Computed values

Within r2SCAN, Ag$_2$CuInS$_4$ [I$\bar{4}$] (at 300 kelvin) is found to have a cutoff frequency for 50% of the phonon heat transport in 100 nm grains of 34 1/cm and a cutoff frequency for 90% of the phonon heat transport in 100 nm grains of 80 1/cm.
Within r²SCAN+rVV10, MgCdSe2 [I-42d] (at 300 K) is found to have a lattice thermal conductivity of 5.2 W/mK, an isotopically pure κ$_{ph}$ of 5.3 W/mK, a lattice thermal conductivity at a grain size of 100 nm of 2.5 W/mK, a lattice thermal diffusivity α$_L$ of 3.6 mm²/s, a C$_V$/V of 1.43 MJ/(m³ K) and a heat-capacity-weighted anharmonic phonon linewidth as a percentage of frequency of 1.2.